Simulation summary

Compound & Space group & Case & Theory & Remark & Result \\
\hline
VPtS4 & P2/m & at 1 GPa & LDA & - & density of states within about 0.2 eV of the Fermi energy 0.443 states/eV per atom; spin polarisation near the Fermi level 69.35 %; maximum site-projected spin moment 0.942 Bohr magnetons \\
MnFeO$_2$ & I4$_1$/amd, no. 141 & - & PW91 & - & density of states within about 0.2 eV of the Fermi energy 0.692 states/eV per atom; spin polarisation near the Fermi level -47.99 %; maximum site-projected spin moment 4.088 Bohr magnetons \\
HgAl$_3$ & P-6m2, no. 187 & - & GGA-PBEsol & - & density of states within about 0.2 eV of the Fermi energy 0.348 states/eV per atom \\
Zn$_3$Bi$_2$ & Pn-3m, no. 224 & - & LDA & doubtful & density of states within about 0.2 eV of the Fermi energy 0.263 states/eV per atom \\